We ran HSE06 on r2SCAN geometries (VASP) on As on C's site at the double Shockley stacking fault (6,2) on (0001) in SiC [P63mc] (4H polytype, Zhdanov numbers counted towards the Si face, charge +1, relative to its cubic site in the bulk on the polar fault's lower-energy side) (remark: not checked against measurements; uncertain by about 0.01 eV from the potential step across the fault) and found that its site energy (0.9 Å from the fault's middle towards the cation face, in cubic stacking) is 0.181 eV, its site energy (1.6 Å from the fault's middle towards the anion face, in cubic stacking) is 0.112 eV and its site energy (4.1 Å from the fault's middle towards the anion face, in cubic stacking) is 0.004 eV.
We ran r2SCAN on an O atom (neighbours Ga at 1.84 Å (which has 4 O), Zn at 1.95 Å (3 O), In at 2.10 Å (5 O); 2.49 Å from the defect) at an O vacancy holding two H (charge +1; as two H on metals; the missing O was bonded to 4 Zn; nearest metals Zn at 1.8 Å, Zn at 1.9 Å, Zn at 1.9 Å, Zn at 2.1 Å and Ga at 3.5 Å) in amorphous InGaZnO_x (In/Ga/Zn molar ratio 5/1/6) (remark: a learned potential made the glass; the structure isn't a minimum in HSE06; this form is never the stable one in HSE06) and found that its isotropic ¹⁷O hyperfine coupling is -13.7 MHz, its principal ¹⁷O hyperfine value (smallest in size) is -7.5 MHz, its principal ¹⁷O hyperfine value (middle in size) is -7.6 MHz and its principal ¹⁷O hyperfine value (largest in size) is -26.0 MHz.
When an O vacancy holding one H (charge 0; as H on metal; the missing O was bonded to 1 Ga and 3 Zn; nearest metals Ga at 2.0 Å, Zn at 2.0 Å, Zn at 2.3 Å, Zn at 2.6 Å and Ga at 3.5 Å) in Ga-Zn-O in the amorphous phase (Ga:Zn at. ratio 1:2) is calculated with HSE06 on r2SCAN geometries (remark: not checked against measurements; a learned potential made the glass; this form is never the stable one in HSE06), the standard deviation of the whole ESR pattern from In, Ga and H hyperfine splittings is 128.4 mT, the standard deviation of the whole ESR pattern from In, Ga and H hyperfine splittings (without the nucleus that adds most) is 1.9 mT and the participation ratio of the spin (as a share of a cell of about 160 atoms) is 0.023.
We ran RPBE//rev-vdW-DF2 on breakdown of CH2CCHCCH already adsorbed on molybdenum (111) into CH2CCH* and CHC* and found that its activation barrier from the adsorbed reactant is 0.61 eV and its energy of the transition state relative to the gas-phase reactant is -3.08 eV.
When the aqueous cleavage of the Si-O bond of Si(CH=CH2)(OH)2-OSiH3 (a cluster model of a low-k film or a silane's monolayer) by water (associative reaction in pure water with 3 more waters included explicitly) is calculated with r2SCAN-D4/SMD//B3LYP-D4 (remark: this method missed its lab check), the Gibbs energy of the reactant complex relative to the separated reactants (25 °C) is 6.3 kJ/mol, the Gibbs energy of the intermediate relative to the separated reactants (adduct, 25 °C) is 84.5 kJ/mol and the Gibbs energy of the product complex relative to the separated reactants (25 °C) is 17.8 kJ/mol.
When a neutral Ne atom interacting with a neutral I atom in vacuum (b = 0 trajectory on the lowest electronic state found, as a function of relative translational energy) is calculated with scalar-relativistic LDA (remark: not checked against measurements), the distance of closest approach (at 1 eV) is 2.118 Å, the distance of closest approach (at 3 eV) is 1.850 Å, the distance of closest approach (at 10 eV) is 1.526 Å, the distance of closest approach (at 30 eV) is 1.243 Å, the distance of closest approach (at 100 eV) is 0.975 Å and the distance of closest approach (at 300 eV) is 0.742 Å.
When AlCl3 adsorbed on amorphous SiO2 with 4.1 OH per nm² (coverage 0.69 per nm², intact) is calculated with RPA+rSE@PBEsol//r2SCAN+rVV10 (remark: not checked against measurements; one small patch, and a learned potential made the glass; counts from the monomer, though the vapour can be largely dimers; the surface is metastable, as it has a lower form), the adsorption energy (negative if bound) is -1.71 eV.
We ran r2SCAN on Mg/Zr co-substituted wurtzite GaN with cation-site fractions of 4.17% Mg and 4.17% Zr (zero stress, one Ga44Mg2Zr2N48 special quasirandom structure (SQS)) (remark: not checked against measurements) and found that its longitudinal sound speed along c at open circuit is 7.87 km/s.
We ran LAK on r2SCAN geometries on a Ga atom (bonded to 4 O; 3.48 Å from the defect) at interstitial H (charge -1; as H on metal; nearest metals Ga at 1.5 Å, Zn at 2.3 Å, Ga at 2.5 Å, Ga at 2.9 Å and Zn at 3.0 Å) in InGaZnO4 with an amorphous structure (remark: such values missed their lab check; a learned potential made the glass; the structure isn't a minimum in HSE06; usually not the lowest form at this charge) and found that its quadrupole coupling C_Q of ⁷¹Ga is -11.9 MHz.
We ran LC-ωPBE-D3(BJ)/SMD//B3LYP-D4 with no outer waters on the aqueous conversion of [LaF(H2O)8]²⁺ (capped square antiprismatic, singlet) to [LaF(H2O)6]²⁺ (capped trigonal prismatic, singlet) (water gained or lost referenced to the liquid) (remark: not checked against measurements) and found that its standard Gibbs energy change at 25 °C is -16.0 kJ/mol.
We ran PBEsol on h-BN-like Al0.67Sc0.33N with 16.7% La substitution on the cation sublattice, layers constrained to be planar (wz (0001) in-plane lattice, ε∥ = +2%, 1 SQS, Al24Sc16La8N48) (remark: not checked against measurements) and found that its energy relative to the wurtzite film is 142.3 meV per formula unit.
When P on N's site in InAl7N8 [Cm] (an ordered alloy, on the 2a site with 4 Al neighbours at a mean 1.94 Å, with the pure elements as reservoirs) is calculated with rev-vdW-DF2 with HSE06 band edges (remark: not checked against measurements), the formation energy with Fermi level in mid gap is 3.22 eV and the most stable charge with Fermi level in mid gap is 0.00 e.